Within PET-OMAD-S (machine-learned potential), CaAuSb in P6<sub>3</sub>mc is found to have a formation energy of -0.83 eV/atom.